DFT results

Task: estimate the HSE06 with spin–orbit coupling result for free holes in AgAlCd2Te4 (#121).
Answer: highest power factor over relaxation time (300 K) 6.4 ×10¹⁰ W/(m K² s), highest power factor over relaxation time (600 K) 19 ×10¹⁰ W/(m K² s) and highest power factor over relaxation time (900 K) 33 ×10¹⁰ W/(m K² s)

Q: What does HSE06 with spin–orbit coupling give for electron transport in CdMgS2 (#115)?
A: The highest power factor over relaxation time (300 K) is 2.0 ×10¹⁰ W/(m K² s), the highest power factor over relaxation time (600 K) is 5.4 ×10¹⁰ W/(m K² s) and the highest power factor over relaxation time (900 K) is 9.7 ×10¹⁰ W/(m K² s).